| Crystal | Space group | System | Theory | Remark | Result |
|---|---|---|---|---|---|
| D8m W₅Si₃(211) | - | - | r²SCAN | - | surface energy 2.45 J/m² |
| CuBTeSe | No. 9 | - | r²SCAN | - | shear modulus 49 GPa; Young's modulus 124 GPa |
| Cs₂LiAl₃F₁₂ | No. 166 | - | r²SCAN | - | lattice thermal conductivity in its best direction at 300 K by the Boltzmann equation in r2SCAN 2.39 W/(m K) |
| CaGaGe | P63/mmc | - | r²SCAN | - | density 4.56 g/cm³; energy above competing phases -22 meV/atom; cohesive energy 3.55 eV/atom; states at Fermi level 0.24 per eV per atom |
| Ca₂BeSi₂O₇ | No. 113 | - | at 0 K, r²SCAN | - | largest clamped Pockels coefficient r 0.06 pm/V; largest clamped n³r over the permittivity along the field 0.03 pm/V; clamped n³r in the best direction 0.267 pm/V |
| Ti₃Ni₁₃ | No. 123 | - | PBEsol | the magnetic order is undecided | largest atomic moment 0.53 μB; magnetisation 0.12 T; size of the spin polarisation at Fermi level 66 %; lead of parallel spins over the best other order 0.0 meV per magnetic atom |
| SrYCuS₃ | No. 62 | wavelength: 220, thickness: 2000, diameter: 50, bias: 3, gap: HSE06, bands: semilocal | a photodiode's simulation (drift-diffusion, with HSE06's gap and AMSET on r²SCAN's bands) | - | photodiode bandwidth 1.29 GHz; quantum efficiency at 220 nm 100 %; bandwidth-efficiency product 1.29 GHz; saturation current density 80.2 A/cm² |
| Zr₃O₂ | No. 167 | - | r²SCAN | - | width of the hyperbolic range of photon energy 0.00 eV; chroma C* 4; lightness L* 75.2; redness a* 2; yellowness b* 3; least plasma energy over polarisations 1.45 eV |